[r²SCAN with HSE06 band edges] KNa2BO3 (Pmmn, no. 59), Mg_Na, under the most favorable growth conditions for the defect (remark: further charges may be stable): formation energy with Fermi level in mid gap = -0.22 eV
[r²SCAN with HSE06 band edges] monoclinic NaSbS2, H_i, under the most favorable growth conditions for the defect: formation energy with Fermi level in mid gap = 1.49 eV